Simulation summary

| Crystal | System | Theory | Result |
|---|---|---|---|
| aqueous [Ce(SO4)2(H2O)6]⁻ ion | tricapped trigonal prismatic, doublet, ligand bound by 3 sulfuryl O; ligand, in any protonation state: sulfate | B3LYP-D4/C-PCM with 12 explicit outer waters | mean bond length from Ce to the ligand's sulfuryl O 2.566 Å; average Ce–O distance to the coordinated water molecules 2.616 Å; number of solute–H···OH₂ hydrogen bonds to the outer waters 8; count of accepted hydrogen bonds from outer-sphere water 9 |
| [Ce(SO4)2(OH)(H2O)5]²⁻ dissolved in water | dodecahedral, doublet, ligand bound by 2 sulfuryl O; ligand, in any protonation state: sulfate | B3LYP-D4/C-PCM with 12 explicit outer waters | mean bond length from Ce to the ligand's sulfuryl O 2.430 Å; mean cerium–oxygen distance for coordinated OH⁻ 2.411 Å; average Ce–O distance to the coordinated water molecules 2.652 Å; number of solute–H···OH₂ hydrogen bonds to the outer waters 5; count of accepted hydrogen bonds from outer-sphere water 14 |
| [Ce(SO4)(H2O)7]+ in aqueous media | dodecahedral, doublet, ligand bound by 1 sulfuryl O; ligand, in any protonation state: sulfate | B3LYP-D4/C-PCM with 12 explicit outer waters | mean bond length from Ce to the ligand's sulfuryl O 2.518 Å; average Ce–O distance to the coordinated water molecules 2.579 Å; number of solute–H···OH₂ hydrogen bonds to the outer waters 12; count of accepted hydrogen bonds from outer-sphere water 8 |